Computed values

shorted metal-ferroelectric-metal structure of Pca2_1 Hf0.5Zr0.5O2(001) with O-terminated RuO2(100) as top and bottom electrodes, 8 cation planes thick, ordered alloy, rutile RuO2 strained to fit the film, abrupt single-domain model, polarization counted from cubic fluorite, polarized from bottom to top, with one O vacancy in the outermost layer at the top interface, one per 79 Å², neutral cell, planes counted from the interface that the polarization points away from; r²SCAN+rVV10 (remark: not checked against measurements; the film became distorted at an interface); defect-induced band-edge shift in cation plane 1 (referenced to EF): -0.08 eV; defect-induced band-edge shift in cation plane 2 (referenced to EF): -0.06 eV; defect-induced band-edge shift in cation plane 3 (referenced to EF): -0.05 eV; defect-induced band-edge shift in cation plane 4 (referenced to EF): -0.10 eV; defect-induced band-edge shift in cation plane 5 (referenced to EF): -0.14 eV; defect-induced band-edge shift in cation plane 6 (referenced to EF): -0.19 eV
Pt/o-Hf0.5Zr0.5O2/Pt stack in short circuit ((001)-oriented Pca2_1 film, (111)-oriented metal), 8 cation planes thick, ordered alloy, fcc Pt strained to fit the film, abrupt single-domain model, polarization counted from cubic fluorite, polarized from bottom to top, with one O moved from the film's outermost layer into the electrode at the top interface, one per 53 Å², neutral cell, planes counted from the interface that the polarization points away from; r²SCAN+rVV10 (remark: not checked against measurements; the electrode is strained by up to 5.7%); defect-induced band-edge shift in cation plane 1 (referenced to EF): -0.10 eV; defect-induced band-edge shift in cation plane 2 (referenced to EF): -0.16 eV; defect-induced band-edge shift in cation plane 3 (referenced to EF): -0.23 eV; defect-induced band-edge shift in cation plane 4 (referenced to EF): -0.30 eV; defect-induced band-edge shift in cation plane 5 (referenced to EF): -0.37 eV; defect-induced band-edge shift in cation plane 6 (referenced to EF): -0.42 eV
Rh/o-Hf0.5Zr0.5O2/Rh stack in short circuit ((001)-oriented Pca2_1 film, (110)-oriented metal), 8 cation planes thick, ordered alloy, fcc Rh strained to fit the film, abrupt single-domain model, polarization counted from cubic fluorite, polarized from bottom to top, with one O vacancy in the outermost layer at the bottom interface, one per 79 Å², neutral cell, planes counted from the interface that the polarization points away from; r²SCAN+rVV10 (remark: not checked against measurements); defect-induced band-edge shift in cation plane 1 (referenced to EF): -0.18 eV; defect-induced band-edge shift in cation plane 2 (referenced to EF): -0.15 eV; defect-induced band-edge shift in cation plane 3 (referenced to EF): -0.13 eV; defect-induced band-edge shift in cation plane 4 (referenced to EF): -0.10 eV; defect-induced band-edge shift in cation plane 5 (referenced to EF): -0.07 eV; defect-induced band-edge shift in cation plane 6 (referenced to EF): -0.05 eV
Ru/o-Hf0.5Zr0.5O2/Ru stack in short circuit ((111)-oriented Pca2_1 film, (0001)-oriented metal), 6 cation planes thick, ordered alloy, hcp Ru strained to fit the film, abrupt single-domain model, polarization counted from cubic fluorite, polarized from bottom to top, with one O vacancy just above cation plane 5 from the bottom (by its place in the cubic fluorite), on a site that is threefold in the bulk, one per 45 Å², neutral cell, planes counted from the interface that the polarization points away from; r²SCAN+rVV10 (remark: not checked against measurements); defect-induced band-edge shift in cation plane 1 (referenced to EF): -0.09 eV; defect-induced band-edge shift in cation plane 2 (referenced to EF): -0.25 eV; defect-induced band-edge shift in cation plane 3 (referenced to EF): -0.42 eV; defect-induced band-edge shift in cation plane 4 (referenced to EF): -0.57 eV; defect-induced band-edge shift in cation plane 5 (referenced to EF): -0.65 eV; defect-induced band-edge shift in cation plane 6 (referenced to EF): -0.13 eV